Computed values

Q: What does one-shot HSE06 on r2SCAN+rVV10 orbitals and geometries give for a freestanding HfO2 membrane with (-111) faces and 6 cation layers, derived from the monoclinic P21/c polymorph (bare, doped with 1 Zr for Hf per 44 Å² cell, dopants in the outermost cation layer) (remark: not checked against measurements; the k-mesh can miss a band edge)?
A: The ionization energy of the surface near the dopants is 7.56 eV, the ionization energy I of the face farther from the dopants is 7.60 eV, the E_vac − E_CBM at the surface near the dopants is 2.15 eV, the electron affinity χ on the far side of the film is 2.20 eV and the calculated E_gap (counting any surface states) is 5.40 eV.

Task: estimate the HISS result for a defect pair of a Ga dopant on a Si site and a vacancy on the C sublattice in 4H-SiC (P6_3mc) (on the hexagonal site of Si and the quasi-cubic site of C, net spin 1 μB at charge 0 and 0 μB at charge -1, in a metastable form at charge 0) (remark: a lower electronic state was found; such values missed their lab check).
Answer: lattice relaxation energy in charge state 0, starting from the relaxed structure of charge state -1 0.73 eV, Huang–Rhys factor for lattice relaxation after the charge-state change -1 → 0, evaluated in charge state 0 22, ħω_eff, charge state q = 0, along the 0/-1 configuration coordinate 30 meV, lattice relaxation energy in charge state -1, starting from the relaxed structure of charge state 0 0.66 eV, Huang–Rhys factor for lattice relaxation after the charge-state change 0 → -1, evaluated in charge state -1 17 and ħω_eff, charge state q = -1, along the 0/-1 configuration coordinate 34 meV